{"formula": "clean Cu(100) surface", "case": "reaction Hf(NMe2)4 → C8H23HfN4* + H* (by C-H scission; Hf(NMe2)4 = tetrakis(dimethylamido)hafnium) at a full inhibitor layer of aniline (bound by aniline → C6H6N* + ½ H2; 3.9 per nm²), less one molecule per cell,, 1.01 nm² cell, gas at 10 Pa", "xc": "transition-state theory on rev-vdW-DF2//r2SCAN+rVV10", "remark": "not checked against measurements; a product has no bond to the surface, and might desorb; from a constrained structure, not a true saddle; the inhibitors move aside, over an unknown barrier; with estimated vibrations", "log10 k_r (reverse reaction, k_r in s⁻¹) at 250 °C": 10.0}
{"formula": "Ru(0001) precovered with one monolayer of H in threefold fcc hollows", "case": "reaction MoOCl4 → MoOCl3* + Cl*, 1.01 nm² cell, gas at 10 Pa", "xc": "transition-state theory on optB88-vdW//r2SCAN+rVV10", "remark": "r2SCAN+rVV10 missed its lab check on sticking probabilities; another reaction may be faster; the saddle may be that of another motion", "log10 k_r (reverse reaction, k_r in s⁻¹) at 250 °C": 11.1}